Computed values

Calculations on the reaction Mo(PF3)* → Mo* + PF3* on Mo/Si-terminated tetragonal MoSi2(110) with r2SCAN+rVV10//rev-vdW-DF2 (remark: this method puts whole depositions too far uphill; a ligand is bound by another atom than usual) yield a surface reaction energy ΔE, each adsorbate in its own cell of 0.13 eV.

Calculations on vanadium (V, which isn't a vacancy) on Sn's site in rutile SnO2 in P42/mnm (charge 0, spin 1/2, about D2h symmetry, nucleus: O with 1 V at 1.95 Å and 2 Sn at 2.10 Å, 1.95 Å from the atom with the most spin, mean of 2 alike) with HSE yield a l = 1 component of the spin population in the atom's PAW sphere of -0.021 electrons.

With RPBE//rev-vdW-DF2, we obtain for chd adsorbed on Ir(111) precovered with 1.9 (EtCp) per nm² (1.61 nm² cell, chd: 1,3-cyclohexadiene) (remark: the same calculation in rev-vdW-DF2 missed its lab check on clean surfaces) an adsorption energy E_ads (negative = bound) of -0.33 eV.

With r2SCAN+rVV10, we obtain for a surface Ti atom (bonded to 9 Ti, and to O of the adsorbate; level with the adsorbate-free surface's top heavy atom; one of 6 alike) beside reacted RuO4 (split into ORu (on Ti) and 3 × O (on Ti)) on uncovered (0001) face of titanium (coverage 0.84 per nm²) (remark: other products may be lower) a minimum bond distance r_min(Ti–Ti) of 2.77 angstrom, a longest Ti–Ti bond length of 3.11 angstrom and a surface–adsorbate Ti–O bond length of 1.93 angstrom.

Calculations on H at an interstitial site in amorphous Sn-Zn oxide (Sn:Zn = 2:1 at. ratio) with r²SCAN (remark: a learned potential made the glass; not checked against measurements; some of its traps are shallow in r2SCAN, and may ionise in a larger cell) yield a std. dev. across sites of the relative energy of OH with two neighboring trapped electrons vs. the hydride (charge -1) of 0.57 eV.

With GGA-PBEsol, we obtain for adsorbed atomic S on the (0001) surface of Ru in P63/mmc (unreconstructed, with the B step (close-packed, with a triangular microfacet), on the vicinal (01-19) surface with terraces 10.5 Å wide on average, between A and B steps in turn, one S per 8.1 Å of step) (remark: the same calculation in r2SCAN+rVV10 missed its lab check) a step binding energy (most stable step site vs. most stable terrace site, positive if the step is favored) of 0.09 eV, a change in step line energy upon S segregation from the terrace to the step edge of -11 meV/Å, a log10 of the step-to-terrace site occupancy ratio (most stable site of each, dilute Boltzmann estimate at 25 °C) of 1.6, a log10 of the step-to-terrace site occupancy ratio (most stable site of each, dilute Boltzmann estimate at 200 °C) of 1.0 and a log10 of the step-to-terrace site occupancy ratio (most stable site of each, dilute Boltzmann estimate at 400 °C) of 0.7.

Calculations on the aqueous cleavage of the Sn-O bond of Sn(CH3)2(OH)-OSn(OH)2CH3 (a cluster model of a tin-oxo resist) by acid hydrolysis with H3O⁺ (3 further explicit waters, etchant at 1 mol/L, hydrolysis) with ωB97M-V/C-PCM//B3LYP-D4 (remark: this method missed its lab check; includes the metal's uptake of water; the metal may hold too few waters; forms with a further bridge, which can be much lower, were left out) yield a ΔG(separated reactants → reactant complex) at 25 °C of -42.3 kJ mol⁻¹ and a G(product complex) − G(separated reactants) at 25 °C of -37.6 kJ mol⁻¹.

Calculations on a substitutional Cr impurity at the Ga site in ordered Ga0.875Al0.125As in F-43m (an ordered alloy, on the 4a site with 4 As neighbours at a mean 2.46 Å) with HSE yield a dNN(Cr–As) at q = +1 of 2.44 angstrom, a displacement of Cr from the lattice site in charge state +1 of 0.08 angstrom, a dNN(Cr–As) at q = 0 of 2.46 angstrom, a displacement of Cr from the lattice site in charge state 0 of 0.04 angstrom, a dNN(Cr–As) at q = -1 of 2.47 angstrom and a displacement of Cr from the lattice site in charge state -1 of 0.04 angstrom.

Calculations on a surface Zn atom (bonded to 3 O, and to N of the adsorbate; 1.3 Å below the adsorbate-free surface's top heavy atom) beside reacted trisilylamine (split into H8NSi3 (on O and Zn) and H (on Zn)) on hydroxylated wurtzite ZnO(0001) with a bridging OH density of 5.6 × 10¹⁴ cm⁻² (coverage 0.92 per nm²) with PBEsol ΔSCF on r2SCAN+rVV10 geometries (remark: its lab check passed, but had no case like this; the slab has an unscreened polarization field; the slab's own field lowers the top's lines by roughly 0.2 eV against the substrate's; its calibration, in a metal, may not carry over; other products may be lower) yield a binding energy Eb of the zinc 2p3/2 level with respect to the vacuum level of the surface without adsorbates (calibrated to one measured line) of 1024.45 eV.

With r2SCAN on HSE06 geometries, we obtain for a substitutional Ba impurity at the Hf site neighboring a substitutional Ti impurity at the Hf site in monoclinic hafnium(IV) oxide (charge -1, spin 1/2, about C1 symmetry, nucleus: Ti with 6 O at 1.85 to 2.18 Å, part of the defect, 2.97 Å from the atom with the most spin) (remark: transition-metal guests' couplings missed their lab check; this charge is never the stable one; in a test radical the isotropic part was over 25% off the all-electron value) a ⁴⁷Ti isotropic hyperfine coupling constant of 3.32 MHz and a ⁴⁷Ti anisotropic hyperfine coupling b (A∥ = a + 2b) of 0.31 MHz.

With binary-encounter-Bethe (BEB) theory on G0W0 levels//ωB97X-D3(BJ), we obtain for gaseous TiCl4(NH3) (name: amminetetrachlorotitanium) (remark: not checked against measurements) a maximum total EI cross section of 20.6 Å² and an electron energy at which the ionization cross section peaks of 70 eV.

With GGA-PBEsol, we obtain for the band of the bend of CH bonded to two C and Rh (the 2nd highest in wavenumber of 6 such; one mode per cell) at the reacting site after the step RuCp2 → Ru(C5H5)* + C5H5* on uncovered (111) face of rhodium (1.0 nm² cell) (remark: not checked against measurements; the product may have lower forms) an infrared intensity per cell for polarization perpendicular to the surface of 0.0 km/mol.